Computed values

Q: What does a mean-field microkinetic model on rev-vdW-DF2 (worse than guessing on published processes) give for thermal ALD of MoSi2 on Si-terminated hexagonal MoSi2(10-11) from MoH2Cp2, then SiH4, then H2 (doses: 10 Pa for 2 s then 100 Pa for 10 s then 100 Pa for 10 s, with 5 s purges) (remark: this model missed its lab check; growth from the precursor alone may be false; the model has no sink for the precursor's carbon, so any that stays limits growth; no growth of MoSi2, with solid SiC favoured; that may be false, as this functional puts deposition too far uphill)?
A: The net per-cycle Mo growth at 200 °C is 0.00 atoms/nm², the net per-cycle Si growth at 200 °C is 0.00 atoms/nm², the net per-cycle Mo growth at 300 °C is 0.00 atoms/nm² and the net per-cycle Si growth at 300 °C is 0.00 atoms/nm².

Task: estimate the result of a mean-field microkinetic model on optB88-vdW//rev-vdW-DF2 (worse than guessing on published processes) for thermal ALD of Mo on Mo(110) using MoCp2Cl2 followed by SiH4 (doses: 10 Pa for 2 s then 100 Pa for 10 s, with 5 s purges) (remark: this model missed its lab check; the precursor already loosens a ligand as it lands; the model has no sink for the precursor's carbon, so any that stays limits growth; no growth of Mo, with solid Si favoured; that may be false, as this functional puts deposition too far uphill).
Answer: net per-cycle Mo growth at 100 °C 0.00 atoms/nm², net per-cycle Mo growth at 200 °C 0.00 atoms/nm², net per-cycle Mo growth at 300 °C 0.00 atoms/nm² and net per-cycle Mo growth at 400 °C 0.00 atoms/nm²